DFT results

At the r2SCAN ΔSCF on r2SCAN+rVV10 geometries level, a surface Al atom (bonded to 4 O; 2.7 Å below the surface's top heavy atom) of amorphous Al2O3 surface at a coverage of 7.2 F atoms per nm² (remark: its lab check passed, but had no case like this; one small patch, and a learned potential made the glass; the surface is metastable, as it has a lower form; its calibration, in a metal, may not carry over) shows a core-level Al 2p3/2 binding energy (from the vacuum level, calibrated to one measured line) of 81.53 eV.

According to PBEsol ΔSCF on r2SCAN+rVV10 geometries, a surface Al atom (bonded to 6 Ru and 3 Al, and to Co of the adsorbate; level with the adsorbate-free surface's top heavy atom; one of 2 alike) beside intact adsorbed CoCp2 on bare RuAl(110) (coverage 1.00 per nm²) (remark: its lab check passed, but had no case like this; partly dissociated, with a bond stretched by over 18%; its calibration, in a metal, may not carry over; at best metastable, as a reacted form is lower) has a core-level Al 2p3/2 binding energy (from the Fermi level, calibrated to one measured line) of 72.13 eV.

According to PBEsol ΔSCF on r2SCAN+rVV10 geometries, a surface Al atom (bonded to 6 Ni and 4 Al, and to Cl of the adsorbate; level with the adsorbate-free surface's top heavy atom; one of 2 alike) beside reacted SOCl2 (split into OS (on Al and Ni) and 2 × Cl (on Al and Ni)) on clean NiAl(110) slab (adsorbate coverage of 1.08 per nm²) (remark: its lab check passed, but had no case like this; its calibration, in a metal, may not carry over; other products may be lower) has a core-level Al 2p3/2 binding energy (from the Fermi level, calibrated to one measured line) of 72.63 eV.

At the PBEsol ΔSCF on r2SCAN+rVV10 geometries level, a surface Al atom (bonded to 6 Al, and to Br of the adsorbate; 0.3 Å above the adsorbate-free surface's top heavy atom) beside reacted HBr (split into Br (on Al) and H (on Al)) on bare Al(111) slab (adsorbate coverage of 0.91 per nm²) (remark: its lab check passed, but had no case like this; other products may be lower) shows a core-level Al 2p3/2 binding energy (from the Fermi level, calibrated to one measured line) of 72.98 eV and a core-level Al 2p3/2 binding-energy shift (relative to the substrate's own line) of 0.34 eV.